Crystal, System, Theory, Remark, "Change in supercell dipole along the outward surface normal, from the pre-reaction surface to the post-reaction surface free of gaseous products [e Å]"
fluorine-terminated silicon (110) with one Si-F bond per top-layer atom, "etch step (*Si)SiF3 + HF(g) → *SiH + SiF4(g) (HF breaking the last Si-Si back bond; once the site has reacted with 2 F2), 1.25 nm² surface cell", r2SCAN+rVV10, may include the relief of strain in an etched pit, 0.05
(101) surface of α-cristobalite SiO2 with a single-silanol density of 4.9 nm⁻², "etch step (*O)3ZrF + HF(g) + H2O(g) → (*O)2ZrF2···*OH + H2O(g) (HF adding across the Zr-O back bond, with H2O as the proton's relay; Zr in place of the reacting Si atom), 1.63 nm² surface cell", r2SCAN+rVV10, -, -0.24